Calculated properties

- Fe3Al3Si2 (P-1), (10-1) surface: r2SCAN non-dissociative NH3 adsorption energy with the r2SCAN functional -1.32 eV